First-principles data

Pmn21 Cu2HgSiS4(010) on Fdd2 Sr3As4(010)
functional: r2SCAN+rVV10 with HSE06 band edges
valence band offset ΔEv (positive if lower in Sr3As4): -0.60 eV
conduction band offset ΔEc (positive if lower in Sr3As4): -0.09 eV